Calculated properties

At the r²SCAN level, Ag2Cu4Ir [Imm2] shows a formation enthalpy of 0.20 eV per atom.

According to PET-OMAD-S (machine-learned potential), Cu3Rh [P63/mmc] has a formation enthalpy of 0.06 eV per atom.

According to GGA-PBEsol, IrCuAl [Imma] has a formation enthalpy of -0.19 eV per atom.

At the DFT-LDA level, ordered GeS1.5Te0.5 [P3m1] shows a formation enthalpy of -0.25 eV per atom.

At the vdW-DF2 level, Y3AsO6 [R-3] shows a formation enthalpy of -3.26 eV per atom.

According to GGA-PBEsol, Ag4Hg5Al [P4/mmm] has a formation enthalpy of 0.04 eV per atom.

According to MACE-MPA-0 (machine-learned potential), CaAuIn3 [I4mm] has a formation enthalpy of -0.38 eV per atom.

At the GGA-PBEsol level, ordered Sn0.25Ge0.75Te [Pmmm] shows a formation enthalpy of -0.12 eV per atom.